First-principles data

zinc blende AlAs in F-43m, substitutional tantalum impurity at the aluminum site, net charge +2 e by HSE06 (remark: from a small supercell, whose images affect the defect strongly) → d_Ta–As (4 nearest As) 2.48 Å, harmonic tantalum–arsenic stretch constant for the 4 closest arsenic atoms 10.2 eV/Å²